{"formula": "tetragonal tantalum arsenide (TaAs)", "sg": "#109", "case": "suspended (001)-oriented film, 0.59 nm in thickness,, non-symmetric slab, 4 layers of atoms, tantalum-terminated upper face decorated with ordered fluorine adatoms (8.4 nm⁻²), at 300 K, current parallel to the less resistive <100> axis in the film plane", "xc": "r2SCAN", "remark": "not checked against measurements", "ballistic-limit G/W (chemical potential shift Δμ = -0.2 eV) [G₀/nm]": 3.83, "ballistic-limit G/W (chemical potential shift Δμ = -0.1 eV) [G₀/nm]": 4.26, "ballistic-limit G/W (chemical potential shift Δμ = +0.1 eV) [G₀/nm]": 5.16, "ballistic-limit G/W (chemical potential shift Δμ = +0.2 eV) [G₀/nm]": 4.87}
{"formula": "N2H4(ads) → 2 NH2(ads) on Ru(0001) with 11.8 preadsorbed F atoms per nm²", "case": "1.02 nm² of surface per periodic cell", "xc": "harmonic transition-state theory on RPBE//rev-vdW-DF2", "remark": "any barrier to entering the layer is left out", "log₁₀ of the reaction probability per gas-surface collision at 300 °C, without blocking by the layer": -3.3}
{"formula": "HfZrO4", "sg": "Pc", "case": "W on Hf's site next to interstitial H, polar orthorhombic phase, Hf and Zr in alternate (001) planes, charge +1, spin 1, about C1 symmetry, nucleus: Hf with 7 O at 2.04 to 2.24 Å, 3.42 Å from the atom with the most spin", "xc": "DD-PBE0 on HSE06 geometries", "N↑ − N↓ in the atom's Voronoi cell [electrons]": 0.004}
{"formula": "interstitial O near the Si(110)/SiO2 interface", "case": "0.9 Å into the amorphous SiO2 from interface 2, bonded to 2 Si at charge 0", "xc": "TASK", "remark": "one site in one model; shallow levels aren't counted; the defect moves or rebonds away from this site", "defect charge stable across the Si bandgap [e]": 0.00}
{"formula": "a shorted capacitor of wurtzite ZnO (0001) between C-ended TiC(111) electrodes", "case": "8 cation planes thick, rock-salt TiC strained to fit the film, abrupt single-domain model, at the interface that the polarization points away from", "xc": "r2SCAN+rVV10", "remark": "not checked against measurements; the electrode is strained by up to 5.7%; an electrode reconstructed", "O(film)–Ti(electrode) contacts per unit interface area [per nm²]": 11.1, "minimum distance between O in the film and Ti in the electrode [Å]": 1.97, "average contact length d_avg from oxygen in the film to titanium in the electrode [Å]": 1.97, "Zn(film)–Ti(electrode) contacts per unit interface area [per nm²]": 33.3, "minimum distance between Zn in the film and Ti in the electrode [Å]": 3.25, "average contact length d_avg from zinc in the film to titanium in the electrode [Å]": 3.27}
{"formula": "monoclinic HfO2", "case": "tungsten-hydrogen pair (W_Hf–H_i), total magnetization (μB): 2 for q = -1, 1 for q = -2, metastable minimum for q = -1", "xc": "HSE06", "remark": "the host also self-traps holes; such barriers missed their lab check, and real ones can be far lower", "activation barrier for capture of a hole at charge -2, Marcus model [eV]": 2.31}
{"formula": "uncovered, distorted (100) face of TaN in its cubic phase", "case": "surface Ta atom (bonded to 5 N, and to F of the adsorbate; 0.5 Å below the adsorbate-free surface's top heavy atom; one of 4 alike) beside reacted SF4 (split into S (on Ta) and 4 × F (on Ta)), areal coverage of 0.65 per square nanometer", "xc": "RPBE ΔSCF on r2SCAN+rVV10 geometries", "remark": "its lab check passed, but had no case like this; the thin slab distorts; the surface is metastable, as it has a lower form; the slab is probably too thin, so it may be 0.4 eV off; other products may be lower", "Ta 4f7/2 BE shift from the substrate signal [eV]": 0.32}
{"formula": "orthorhombic (Pca2_1) Hf0.5Zr0.5O2(001) ferroelectric capacitor with Mo(110) electrodes at zero bias", "case": "8 cation monolayers of ordered alloy, misfit taken up by straining the bcc Mo, abrupt interfaces, no domain walls, 1/2 ML of H added at the top interface (ML = one per outermost cation), downward polarization referred to cubic fluorite", "xc": "PBEsol on r2SCAN+rVV10 geometries", "remark": "not checked against measurements", "internal electric field along the film normal (positive along the polarization) [MV/cm]": -0.1}
{"formula": "first transition state in the aqueous cleavage of the Si-O bond of Si(OH)2F-OH by H2F3⁻", "case": "3 further explicit waters, etchant at 1 mol/L, associative path; at this point: Si-F forms", "xc": "ωB97M-V/SMD//B3LYP-D4", "Wiberg bond index of the Si–O bond to the leaving group": 0.75, "IAO atomic charge at the Si centre [e]": 1.96, "IAO-derived partial atomic charge on the O being displaced [e]": -0.91, "Wiberg bond index of the forming Si–F bond": 0.20}
{"formula": "amorphous Ga-Zn-O with Ga:Zn = 2:1", "case": "O atom (bonded to 3 Ga; 3.20 Å from the defect) at interstitial H (charge -1; as H on metal; nearest metals Ga at 1.6 Å, Ga at 2.7 Å, Zn at 2.8 Å, Zn at 3.0 Å and Ga at 3.0 Å)", "xc": "HSE06 on r2SCAN geometries", "remark": "such values missed their lab check; a learned potential made the glass; usually not the lowest form at this charge; includes a lasting rearrangement of the glass", "¹⁷O quadrupolar coupling constant C_Q [MHz]": 6.24}
{"formula": "bare Ta(110) surface", "case": "Cl atom (bonded to Mo) of intact adsorbed MoCl5, areal coverage of 0.81 per square nanometer", "xc": "r2SCAN ΔSCF on r2SCAN+rVV10 geometries", "remark": "not checked against measurements; at best metastable, as a reacted form is lower; a charge-transfer final state, so the main line may lie higher", "Cl 2p3/2 binding energy shift relative to Cl bonded to H in gas-phase HCl (work function of the adsorbate-free surface added) [eV]": -5.16, "Cl 2p3/2 BE shift due to final-state effects, referenced to Cl bound to H in HCl vapor (WF of the adsorbate-free surface added to the BE) [eV]": -3.77}
{"formula": "silicon dangling bond with C_2O back-bonds near the interface of a SiO2 layer on 3C-SiC(001)", "case": "0.8 Å into the 3C-SiC from interface 1, total charge 0, reaction: Si• + H2 → Si-H + H", "xc": "RPBE + transition-state theory with a kT/h prefactor", "remark": "one path at one site in one model; the reactants have a lower arrangement; no saddle lies above both ends; the same calculation in HSE06 missed its lab check", "log10 of the ZPE-corrected forward rate constant in s⁻¹ at 125 °C": 3.8, "log10 of the ZPE-corrected forward rate constant in s⁻¹ at 400 °C": 7.7}
{"formula": "CoSi", "sg": "P213", "case": "free-standing 1.1 nm thick (100) film, 20 atomic layers, both faces Co/Si-terminated and cut 0.87 Å above the next Co/Si layer, with 5.2 Cl atoms/nm² adsorbed in an ordered layer on the top face", "xc": "r2SCAN", "remark": "magnetic here, unlike the bulk, perhaps spuriously; functionals differ widely on its moments", "maximum atomic magnetic moment [Bohr magnetons]": 0.88, "min. on-site moment μ_min (negative if antiparallel to μ_max) [Bohr magnetons]": -0.53, "signed sum of atomic magnetic moments in the 21-atom cell [Bohr magnetons]": 0.00}
{"formula": "reaction CH3CH(CH3)OH* → CH3CH(CH2)OH* + H* on Rh(111) precovered with 1.3 hfac per nm²", "case": "1.57 nm² cell, hfac: hexafluoroacetylacetonate", "xc": "RPBE//rev-vdW-DF2", "transition-state energy relative to the adsorbed reactant [eV]": 0.78}
{"formula": "Mg,W-codoped polar orthorhombic Hf0.5Zr0.5O2 (Pca2₁) with 3.12% Mg and 3.12% W on the cation sites", "case": "no applied stress, one quasirandom Hf15Zr15MgWO64 supercell, single-domain homogeneous reversal by way of the T phase (P4_2/nmc)", "xc": "PBEsol", "remark": "not checked against measurements; the tetragonal structure is no minimum here, so the path may pass by others", "energy barrier to polarisation reversal, ΔE_b [meV per formula unit]": 51.7, "energy difference between the reversed and initial states at fixed dopant positions [meV per formula unit]": 0.0, "switched charge density along c divided by two (P_s) [μC/cm2]": 53.7}
{"formula": "α-quartz SiO2(0001) with 9.7 F per nm²", "case": "etch step (*O)2SiF2 + H(g) → (*O)SiHF2 + *O• (H• breaking the Si-O back bond, from the Si side), 1.44 nm² cell", "xc": "r2SCAN+rVV10", "remark": "this method missed its lab check on barriers; a lower path may exist; semilocal DFT tends to lower or remove radicals' barriers", "reaction barrier measured from the adsorbed initial state [eV]": 2.26, "barrier height relative to the separated reactants [eV]": 2.19, "backward activation energy E_a,b [eV]": 0.40, "overall barrier height (largest energy of any state relative to any preceding state) [eV]": 2.26}
{"formula": "amorphous In-Zn-O with In:Zn = 1:3", "case": "O atom (bonded to 1 In and 3 Zn; 2.83 Å from the defect) at interstitial H (charge -1; as H on metal; nearest metals Zn at 1.7 Å, Zn at 1.8 Å, Zn at 2.4 Å, Zn at 3.0 Å and Zn at 3.3 Å)", "xc": "LAK on r2SCAN geometries", "remark": "such values missed their lab check; a learned potential made the glass; it may ionize in a larger cell; usually not the lowest form at this charge", "¹⁷O quadrupolar coupling constant C_Q [MHz]": -1.63}
{"formula": "amorphous In-Ga-Zn oxide (In:Ga:Zn = 2:1:3)", "case": "O atom (bonded to 2 In and 1 Ga at 1.89 to 2.13 Å), defect-free, quenched sample 4", "xc": "r2SCAN with semicore states", "remark": "such values missed their lab check; a learned potential made the glass", "¹⁷O quadrupolar coupling constant C_Q [MHz]": -1.22}
{"formula": "F-43m InP containing 3.1×10²⁰ cm⁻³ of C_In defects (1.56% of In sites)", "case": "periodic neutral doping, host r2SCAN-rVV10 lattice, site symmetry 3m, without spin-orbit coupling", "xc": "r2SCAN", "remark": "not checked against measurements; another form is close in energy, and other methods may prefer it", "shift of the lowest majority-spin VBM-derived level upon doping [eV]": -0.090, "spectral weight of the lowest component of the split valence band maximum in the majority-spin channel [%]": 15, "shift of the second-lowest majority-spin VBM-derived level upon doping [eV]": -0.011, "spectral weight of the second-lowest majority-spin level derived from the valence-band edge [%]": 63, "shift on doping of the third-lowest level into which the valence band edge splits, majority spin [eV]": 0.300, "spectral weight of the third-lowest level into which the valence band edge splits, majority spin [%]": 15}
{"formula": "amorphous Si52N56H16 (a model of Si-rich SiN:H at 13 at.% H concentration)", "case": "reaction Si-H + H2 → Si-H + H2 of one molecule with one Si-H bond, at one 1.49 Å bond picked as typical, with the attacked Si bonded to 1 H, 1 N and 2 Si, and the leaving H to 1 Si, with the molecule beside it, before it reacts", "xc": "r2SCAN+rVV10", "remark": "the glass is a bond-switching model", "q_Bader(attacked Si) [e]": 1.42, "Bader charge of the leaving hydrogen [e]": -0.66, "atoms-in-molecules (AIM) net charge of the molecule's attacking hydrogen [e]": 0.00, "atoms-in-molecules (AIM) net charge of the transferred hydrogen [e]": -0.03}
{"formula": "amorphous In-Zn-O with In:Zn = 5:1", "case": "H atom (neighbours In at 1.75 Å (which has 4 O), In at 2.37 Å (4 O); nearest O at 2.58 and 2.71 Å) at an O vacancy with one H 2.1 Å away (charge -1; as H on metal; the missing O was bonded to 3 In; the metals nearest to the vacant site are In at 1.7 Å, In at 1.8 Å, In at 2.2 Å, In at 3.6 Å and In at 3.9 Å)", "xc": "HSE06 on r2SCAN geometries", "remark": "such values missed their lab check, which had only other elements; a learned potential made the glass; the structure isn't a minimum in HSE06; metals trap two of the electrons, and in HSE06 such forms are almost never as stable as charge +1", "C_Q(²H) [MHz]": 0.050, "asymmetry η_Q of the quadrupole coupling tensor": 0.29}
{"formula": "adsorbed GeH4 on clean GaN(10-10)", "case": "molecular adsorption, coverage 1.01 nm⁻²", "xc": "rev-vdW-DF2//r2SCAN+rVV10", "remark": "not checked against measurements; at best metastable, as a reacted form is lower in r2SCAN+rVV10", "E_slab+ads − E_slab − E_ads,free [eV]": -0.43}
{"formula": "Re_Ta in a-Ru37Ta37N26", "case": "site-averaged", "xc": "RPBE on r2SCAN geometries", "remark": "not checked against measurements; a learned potential made the glass; only 2 sites gave a value", "formation energy of the substitutional atom, bulk Re and Ta references [eV]": 1.94}
{"formula": "product complex for the gas-phase ligand-exchange reaction VCl4 + AlH(CH3)2 → VHCl3 + Al(CH3)2Cl", "case": "calculated as a doublet", "xc": "ωB97X-D3(BJ)", "V-Cl bond length (bond that breaks during the reaction) [Å]": 2.37, "vanadium-chlorine bond order from Mayer analysis for the bond that the reaction breaks": 0.67, "Al-H bond length (bond that breaks during the reaction) [Å]": 4.16, "aluminum-hydrogen bond order from Mayer analysis for the bond that the reaction breaks": 0.00, "V–H distance (bond formed in the reaction) [Å]": 1.58, "Mayer bond order of the new V–H bond made by the reaction": 0.93}